Calculated properties

Compound & Case & Theory & Remark & Activation energy for diffusion Q$_d$ [eV] \\
\hline
excess bromine atom in a-Ti$_{42}$Si$_8$N$_{50}$ & in one cell, at the highest saddle of the easiest endless path, with nearby atoms Ti 2.33, Si 2.39, Ti 2.49, Ti 2.55, N 2.60, N 2.65, N 2.66 Å away, without zero-point energy & DFT (r2SCAN) & not checked against measurements; the glass itself settled at a site, which makes this unsure; a most stable site has a host atom moved to another place, and a lower one may have been missed; an unconverged hop may be higher; for H in metallic glasses such barriers are mostly above the measured ones; a learned potential made the glass & 4.88 \\
excess sulfur atom in a-Ti$_{35}$Si$_{22}$N$_{43}$ & single supercell, highest transition state along the optimal percolating route, d(N) = 1.95 Å, d(Ti) = 2.35, 2.46, 2.48, 2.50, 2.93 Å, no ZPE & DFT (r2SCAN) & not checked against measurements; the glass itself settled at a site, which makes this unsure; the glass itself settled at a saddle, which makes this unsure; a most stable site has a host atom moved to another place, and a lower one may have been missed; for H in metallic glasses such barriers are mostly above the measured ones; a learned potential made the glass & 3.10 \\
excess oxygen atom in a-VN & begun with parallel moments, in one cell, at the highest saddle of the easiest endless path, with nearby atoms V 1.93, V 1.98, V 2.00 Å away, without zero-point energy & r2SCAN on rescaled PBEsol geometries & not checked against measurements; this functional tends to overestimate metals' moments; the magnetic state may change with the impurity at a site; the glass itself settled at a site, which makes this unsure; a most stable site has a host atom moved to another place, and a lower one may have been missed; for H in metallic glasses such barriers are mostly above the measured ones; a learned potential made the glass & 2.48 \\